First-principles data

Task: estimate the DFT (PBEsol) result for Hg1 S2 Se2 Zn3 in No. 156.
Answer: elastic constant C13 43.09 GPa, elastic constant C33 124.2 GPa, elastic constant C44 21.56 GPa, Poisson's ratio (Hill average) 0.331, longitudinal speed of sound in a polycrystal 4.168 km/s and transverse speed of sound in a polycrystal 2.097 km/s

Q: What does SCAN give for B2 TiCo in No. 221 (-2.25% uniaxial deformation along [111], cell otherwise fixed)?
A: The density of states within about 0.2 eV of the Fermi level is 0.572 states/eV per atom, the mean Fermi velocity is 4.460 10⁵ m/s, the spin polarisation near the Fermi level is 58.65 % and the largest spin moment on one atom is 1.314 μB.